First-principles data

Task: estimate the DFT-r2SCAN result for Gd(CO3)F (space group P-62m).
Answer: hole mass parallel to the c-axis 0.89 m0

Task: estimate the DFT-r2SCAN result for YZnInS3 (space group Cmcm).
Answer: hole mass parallel to the c-axis 0.53 m0, hole effective mass along the a axis 0.81 m0 and hole effective mass along [010] 0.89 m0

Task: estimate the r²SCAN+rVV10 result for Bi2ZnTiO6 (space group Cm).
Answer: hole effective mass along [010] 0.77 m0 and hole effective mass along the a axis 0.83 m0

Task: estimate the r²SCAN+rVV10 result for Na3LuCl6 (space group R-3).
Answer: valence-band hole effective mass within the ab plane 5.2 m0 and hole mass parallel to the c-axis 2.8 m0

Task: estimate the r²SCAN+rVV10 result for CuZnBr4 (space group I-4).
Answer: valence-band hole effective mass within the ab plane 2.2 m0 and hole mass parallel to the c-axis 3.4 m0

Q: What does r²SCAN+rVV10 give for YSbSe3 (space group P2_1/m)?
A: The hole effective mass along the a axis is 0.46 m0, the hole mass parallel to the c-axis is 0.75 m0 and the hole effective mass along [010] is 1.2 m0.

Task: estimate the DFT-r2SCAN result for ZnTa2O6 (space group Imm2).
Answer: hole effective mass along the a axis 1.3 m0, hole mass parallel to the c-axis 3.2 m0 and hole effective mass along [010] 4.1 m0

Task: estimate the r²SCAN+rVV10 result for CsLaCdTe3 (space group Cmcm).
Answer: hole effective mass along the a axis 0.30 m0, hole effective mass along [010] 1.9 m0 and hole mass parallel to the c-axis 3.1 m0

Q: What does r²SCAN+U+rVV10 give for KCdCrCl6 (space group P-31c)?
A: The valence-band hole effective mass within the ab plane is 9.6 m0 and the hole mass parallel to the c-axis is 14 m0.

Q: What does r²SCAN+rVV10 give for C7H4N2O2 (space group P2_12_12_1)?
A: The hole effective mass along the a axis is 3.3 m0, the hole mass parallel to the c-axis is 15 m0 and the hole effective mass along [010] is 29 m0.

Q: What does DFT-r2SCAN give for Ba2ErPuO6 (space group C2/m)?
A: The effective mass of holes at 19° to the c-axis is 5.3 m0, the hole effective mass at 19° from the a* axis is 8.9 m0 and the hole effective mass along [010] is 16 m0.

Q: What does r²SCAN+rVV10 give for KAg2Br3 (space group Pmmn)?
A: The hole effective mass along the a axis is 0.54 m0, the hole mass parallel to the c-axis is 12 m0 and the hole effective mass along [010] is 23 m0.

Task: estimate the DFT-r2SCAN result for RbKGa3 (space group I4/mmm).
Answer: valence-band hole effective mass within the ab plane 0.58 m0 and hole mass parallel to the c-axis 15 m0

Q: What does r²SCAN+U give for Ba2CaCr2F14 (space group P2/c)?
A: The hole effective mass along the a axis is 6.1 m0 and the hole effective mass along [010] is 22 m0.

Task: estimate the r²SCAN+rVV10 result for C2H14N2O6P2 (space group P2_1/c).
Answer: hole mass 4° off the a-axis 3.8 m0, hole effective mass at 4° from the c* axis 10 m0 and hole effective mass along [010] 44 m0

Q: What does DFT-r2SCAN give for Li2SrGeSe4 (space group I-42m)?
A: The valence-band hole effective mass within the ab plane is 0.60 m0 and the hole mass parallel to the c-axis is 1.3 m0.

Q: What does DFT-r2SCAN give for BaPtNpO6 (space group P312)?
A: The valence-band hole effective mass within the ab plane is 2.8 m0 and the hole mass parallel to the c-axis is 3.1 m0.

Task: estimate the DFT-r2SCAN result for NaIr(SO4)2 (space group C2/m).
Answer: hole effective mass along [010] 1.2 m0 and effective mass of holes at 2° to the c-axis 50 m0

Q: What does r²SCAN+U give for Ac2FeRhO6 (space group P21/c)?
A: The hole effective mass along [010] is 2.8 m0, the hole mass 9° off the a-axis is 3.5 m0 and the hole effective mass at 9° from the c* axis is 4.8 m0.

Q: What does r²SCAN+rVV10 give for BaZrCl6 (space group C2/c)?
A: The effective mass of holes at an angle of 20° to [101] is 4.4 m0, the effective mass of holes at an angle of 16° to [10−1] is 5.8 m0 and the hole effective mass along [010] is 16 m0.

Q: What does DFT-r2SCAN give for Sr4Tc3O10 (space group I4/mmm)?
A: The valence-band hole effective mass within the ab plane is 1.1 m0.

Q: What does r²SCAN+rVV10 give for Pb2Se5 (space group P1)?
A: The effective mass of holes at an angle of 24° to [110] is 0.33 m0, the hole effective mass at 19° from the c* axis is 0.45 m0 and the effective mass of holes at an angle of 12° to [1−10] is 2.2 m0.

Q: What does DFT-r2SCAN give for BaCaFeN2 (space group C2/m)?
A: The hole effective mass at 19° from the c* axis is 6.3 m0, the hole effective mass along [010] is 7.2 m0 and the hole mass 19° off the a-axis is 7.6 m0.

Q: What does r²SCAN+rVV10 give for Pb(SeH)Br (space group C2/m)?
A: The hole effective mass along [010] is 0.60 m0, the hole effective mass at 19° from the c* axis is 0.87 m0 and the hole mass 19° off the a-axis is 2.9 m0.